[HSE06+BSE] CsBrI6 (space group R-3m): median energy of the optical transitions = 2.621 eV
[LDA] 8H-SiC (space group P6_3mc): median energy of the optical transitions = 7.280 eV
[EV93] CuHg2AlTe4 (space group Pmn21), -3% uniaxial strain along [100]: median energy of the optical transitions = 3.413 eV
[sX-LDA] MgAg2GeSe4 (space group C2): median energy of the optical transitions = 5.433 eV
[PBEsol] CdSc2SnO6 (space group R3): median energy of the optical transitions = 7.449 eV
[r2SCAN] Sc2TaNbO8 (space group P2): median energy of the optical transitions = 7.809 eV
[mTASK] Pb4SSe2Te (space group Cccm): median energy of the optical transitions = 3.598 eV
[mBJ] KAlSiO4 (space group I-4), -1% (001) biaxial strain: median energy of the optical transitions = 16.78 eV